Q: What does PBE0-D3(BJ)//ωB97X-D3(BJ) give for gaseous Fe(C2Me2)(CO)4 (name: (2-butyne)tetracarbonyliron) (remark: not checked against measurements)?
A: The vertical electron detachment energy of the weakly bound anionic fragment complex is 2.88 eV.

Task: estimate the PBE0-D3(BJ)//ωB97X-D3(BJ) result for gaseous Co(OAc)3 (name: tris(acetato)cobalt) (remark: not checked against measurements; not a one-electron transition, so may not be a spectrum's first strong band).
Answer: vertical electron detachment energy of the anion 4.10 eV

Q: What does B2GP-PLYP-D3(BJ)//ωB97X-D3(BJ) give for gaseous Co(CO)(NO)(thf) (name: carbonyl(nitrosyl)(tetrahydrofuran)cobalt) (remark: not checked against measurements; an electronic state is unsure; not a one-electron transition, so may not be a spectrum's first strong band)?
A: The vertical electron detachment energy of the weakly bound anionic fragment complex is 2.13 eV.

Q: What does B2GP-PLYP-D3(BJ)//ωB97X-D3(BJ) give for gaseous Fe(CO)5 (name: pentacarbonyliron) (remark: not checked against measurements; spin-contaminated)?
A: The vertical electron detachment energy of the weakly bound anionic fragment complex is 2.54 eV.